Calculated properties

At the PBEsol+DMFT level, Sc3RuGa3Ge2 (P-62m) shows a largest local d moment surviving at long times in the paramagnet of 0.042 μ_B, a largest instantaneous d-electron local moment of 1.438 μ_B and a mass enhancement m*/m of 1.020. According to PBEsol+DMFT, Nb2Mn3Sn (R-3m) (on the lattice of Nb2Mn3Ge) has a largest local d moment surviving at long times in the paramagnet of 1.342 μ_B, a largest instantaneous d-electron local moment of 2.365 μ_B and a mass enhancement m*/m of 2.841. At the PBEsol+DMFT level, Mg2YFe2 (#139) shows a largest local d moment surviving at long times in the paramagnet of 1.768 μ_B, a largest instantaneous d-electron local moment of 2.271 μ_B and a mass enhancement m*/m of 4.355. At the PBEsol+DMFT level, MnRh2Al (#225) shows a largest local d moment surviving at long times in the paramagnet of 3.881 μ_B and a largest instantaneous d-electron local moment of 4.000 μ_B. At the PBEsol+DMFT level, Mn3CoNi2 (#123) shows a largest local d moment surviving at long times in the paramagnet of 3.525 μ_B and a largest instantaneous d-electron local moment of 3.680 μ_B. At the PBEsol+DMFT level, TaVB4 (P6/mmm) shows a largest local d moment surviving at long times in the paramagnet of 0.232 μ_B, a largest instantaneous d-electron local moment of 1.796 μ_B and a mass enhancement m*/m of 1.177. At the PBEsol+DMFT level, hexagonal chromium disilicide shows a largest local d moment surviving at long times in the paramagnet of 0.066 μ_B and a largest instantaneous d-electron local moment of 1.808 μ_B. At the PBEsol+DMFT level, CrTiCoSi (#216) shows a largest local d moment surviving at long times in the paramagnet of 0.908 μ_B, a largest instantaneous d-electron local moment of 1.993 μ_B and a mass enhancement m*/m of 1.579. At the PBEsol+DMFT level, TiO (P-62m) (-1.6% biaxial strain in the (10-10) plane) shows a largest local d moment surviving at long times in the paramagnet of 0.100 μ_B, a largest instantaneous d-electron local moment of 1.480 μ_B and a mass enhancement m*/m of 1.206. At the PBEsol+DMFT level, Rh2In3 (#164) (uniaxial [0001] strain of -2.4%) shows a largest local d moment surviving at long times in the paramagnet of 0.048 μ_B, a largest instantaneous d-electron local moment of 1.128 μ_B and a mass enhancement m*/m of 1.082. At the PBEsol+DMFT level, BaCrNiAs2 (#119) ((100) in-plane biaxial strain of +1.2%) shows a largest local d moment surviving at long times in the paramagnet of 2.330 μ_B and a largest instantaneous d-electron local moment of 3.009 μ_B. At the PBEsol+DMFT level, NbWO4 (#10) shows a largest local d moment surviving at long times in the paramagnet of 0.071 μ_B, a largest instantaneous d-electron local moment of 1.468 μ_B and a mass enhancement m*/m of 1.033. According to PBEsol+DMFT, LiScRhP (F-43m) has a largest local d moment surviving at long times in the paramagnet of 0.025 μ_B and a largest instantaneous d-electron local moment of 1.153 μ_B. According to PBEsol+DMFT, HfNb3C4 (#221) has a largest local d moment surviving at long times in the paramagnet of 0.045 μ_B, a largest instantaneous d-electron local moment of 1.651 μ_B and a mass enhancement m*/m of 1.050. According to PBEsol+DMFT, Zr2TiNi (#123) has a largest local d moment surviving at long times in the paramagnet of 0.141 μ_B, a largest instantaneous d-electron local moment of 1.651 μ_B and a mass enhancement m*/m of 1.128. According to PBEsol+DMFT, Ba2RuTlO6 (Fm-3m) (on the lattice of Ba2RuAlO6) has a largest local d moment surviving at long times in the paramagnet of 2.289 μ_B and a largest instantaneous d-electron local moment of 2.613 μ_B. According to PBEsol+DMFT, MgNiIn (I4mm) (on the lattice of MgPtIn) has a largest local d moment surviving at long times in the paramagnet of 0.077 μ_B, a largest instantaneous d-electron local moment of 0.919 μ_B and a mass enhancement m*/m of 1.247. At the PBEsol+DMFT level, Hf2FeZn3 (#166) shows a largest local d moment surviving at long times in the paramagnet of 0.605 μ_B, a largest instantaneous d-electron local moment of 1.895 μ_B and a mass enhancement m*/m of 1.258. According to PBEsol+DMFT, ordered Hf0.25Ti0.75 (#63) has a largest local d moment surviving at long times in the paramagnet of 0.157 μ_B, a largest instantaneous d-electron local moment of 1.671 μ_B and a mass enhancement m*/m of 1.188. At the PBEsol+DMFT level, Cr4NiGaS8 (#216) shows a largest local d moment surviving at long times in the paramagnet of 3.088 μ_B and a largest instantaneous d-electron local moment of 3.315 μ_B. At the PBEsol+DMFT level, WRhPtNi (#119) shows a largest local d moment surviving at long times in the paramagnet of 0.089 μ_B, a largest instantaneous d-electron local moment of 1.246 μ_B and a mass enhancement m*/m of 1.204. At the PBEsol+DMFT level, Cr3Pd2 (#69) shows a largest local d moment surviving at long times in the paramagnet of 0.542 μ_B, a largest instantaneous d-electron local moment of 2.146 μ_B and a mass enhancement m*/m of 1.420. According to PBEsol+DMFT, Co2WSi6 (#21) has a largest local d moment surviving at long times in the paramagnet of 0.226 μ_B, a largest instantaneous d-electron local moment of 1.376 μ_B and a mass enhancement m*/m of 1.238. According to PBEsol+DMFT, Sc3RuPt2 (P4/mmm) has a largest local d moment surviving at long times in the paramagnet of 0.000 μ_B, a largest instantaneous d-electron local moment of 1.434 μ_B and a mass enhancement m*/m of 1.016.